Calculated properties

Formula; Symmetry; Method; Result
Tl3Fr2Cl5; #12; r²SCAN+rVV10 shifted to the HSE06 gap; "refractive index along the b axis at 589 nm 1.89; refractive index approximately perpendicular to (001) at a wavelength of 589 nm 1.93; n (λ = 589 nm, E at 8° to a) 1.94"
WTiNa2O6; #99; r²SCAN shifted to the HSE06 gap; "refractive index perpendicular to the c axis at 589 nm 2.31; index of refraction for c-polarized light (589 nm) 2.19"
Fr2GeTe3O12; #166; r²SCAN shifted to the HSE06 gap; "refractive index perpendicular to the c axis at 589 nm 1.97; index of refraction for c-polarized light (589 nm) 2.01"
InSn2SbSe5; Cmc21; r²SCAN+rVV10 shifted to the HSE06 gap; "refractive index n along [100] at λ = 589 nm 5.84; refractive index along the b axis at 589 nm 4.57; index of refraction for c-polarized light (589 nm) 5.16"
TlYB2O6; #148; r²SCAN shifted to the HSE06 gap; "refractive index perpendicular to the c axis at 589 nm 1.95; index of refraction for c-polarized light (589 nm) 1.84"
C4H2ClN3O2; Pna21; r²SCAN+rVV10 shifted to the HSE06 gap; "refractive index n along [100] at λ = 589 nm 2.04; refractive index along the b axis at 589 nm 1.64; index of refraction for c-polarized light (589 nm) 1.93"
BiCoPaO5; C2/c; r²SCAN+U shifted to the HSE06 gap; "n(589 nm) at 14° from c 2.20; refractive index along the b axis at 589 nm 2.30; n (λ = 589 nm, E at 35° to a) 2.37"
Ra2ZnP2; Ibam; r²SCAN+rVV10 shifted to the HSE06 gap; "refractive index n along [100] at λ = 589 nm 3.40; refractive index along the b axis at 589 nm 3.48; index of refraction for c-polarized light (589 nm) 3.76"
VSrKCl6; #163; r²SCAN+U+rVV10 shifted to the HSE06 gap; "refractive index perpendicular to the c axis at 589 nm 1.72; index of refraction for c-polarized light (589 nm) 1.70"
RbC4O3SF9; #14; r²SCAN+rVV10 shifted to the HSE06 gap; "n(589 nm, E ⊥ ab) 1.47; refractive index along the b axis at 589 nm 1.48; refractive index n along [100] at λ = 589 nm 1.50"
HfCe2Se5; #62; r²SCAN shifted to the HSE06 gap; "refractive index n along [100] at λ = 589 nm 3.23; refractive index along the b axis at 589 nm 3.30; index of refraction for c-polarized light (589 nm) 3.25"
ZrAg2S3; #12; r²SCAN shifted to the HSE06 gap; "n (λ = 589 nm, E at 22° to a) 3.03; refractive index along the b axis at 589 nm 3.18; n(589 nm) at 21° from c 3.27"
BaCr2P4O14; #2; r²SCAN+U shifted to the HSE06 gap; "n(589 nm) at 30° from c 1.67; n(589 nm) at 54° from the b axis 1.69; n(589 nm) at 38° from the b axis 1.70"
SnSrNa2S4; #161; r²SCAN shifted to the HSE06 gap; "refractive index perpendicular to the c axis at 589 nm 2.18; index of refraction for c-polarized light (589 nm) 2.22"
C16H10Cu3N7S3; P1; r²SCAN+rVV10 shifted to the HSE06 gap; "n(589 nm) at 46° from the b axis 1.82; n(589 nm) at 45° from the b axis 2.08; n (λ = 589 nm, E at 29° to a) 2.45"
NaLi2AsSe4; I-42m; r²SCAN+rVV10 shifted to the HSE06 gap; "refractive index perpendicular to the c axis at 589 nm 2.61; index of refraction for c-polarized light (589 nm) 2.48"
BiYBr6; #5; r²SCAN+rVV10 shifted to the HSE06 gap; "n(589 nm, E ⊥ ab) 2.12; refractive index n along [100] at λ = 589 nm 2.18; refractive index along the b axis at 589 nm 2.18"
C14H18CuIN4S2; C2/c; r²SCAN+rVV10 shifted to the HSE06 gap; "refractive index approximately perpendicular to (001) at a wavelength of 589 nm 1.88; refractive index along the b axis at 589 nm 1.89; n (λ = 589 nm, E at 9° to a) 2.02"
NaBiC2O6; #15; r²SCAN shifted to the HSE06 gap + spin-orbit coupling; "n(589 nm) at 25° from c 1.75; refractive index along the b axis at 589 nm 1.95; n (λ = 589 nm, E at 44° to a) 2.01"
C12H10BrCuN6; #2; r²SCAN+rVV10 shifted to the HSE06 gap; "n (λ = 589 nm, E at 41° to a) 1.74; n(589 nm) at 42° from c 2.06; n(589 nm) at 45° from the b axis 2.30"
CdMgS2; #166; r²SCAN shifted to the HSE06 gap; "refractive index perpendicular to the c axis at 589 nm 2.54; index of refraction for c-polarized light (589 nm) 2.57"
Cd4MnTe5; I-4; r²SCAN+rVV10 shifted to the HSE06 gap; "refractive index perpendicular to the c axis at 589 nm 3.05; index of refraction for c-polarized light (589 nm) 3.06"
C15H8BrCl2FO; #7; r²SCAN+rVV10 shifted to the HSE06 gap; "n(589 nm) at 39° from c 1.81; refractive index along the b axis at 589 nm 1.90; n (λ = 589 nm, E at 34° to a) 2.14"
Sn2Cs3Br7; #139; r²SCAN+rVV10 shifted to the HSE06 gap; "refractive index perpendicular to the c axis at 589 nm 2.57; index of refraction for c-polarized light (589 nm) 2.33"